Simulation summary

hydroxylated anatase TiO2(001), with 4.7 terminal OH per nm², Ti atom (in C6H16N2Ti; bonded to 2 N, and to 2 O of the surface) of the adsorbed product of the step O-H* + O-Ti(NEtMe)3* → (O)2Ti(NEtMe)2* + HNEtMe (earlier: Ti(NEtMe)4 binds at O-H and loses NEtMe as HNEtMe), coverage 0.78 per nm² by PBEsol ΔSCF on r2SCAN+rVV10 geometries (remark: not checked against measurements; the real surface's full reconstruction is left out; the product may have lower forms; less sure for a transition metal in a compound) -> core-level Ti 2p3/2 binding-energy shift (relative to Ti bonded to 4 N in gaseous Ti(NEtMe)4) 1.31 eV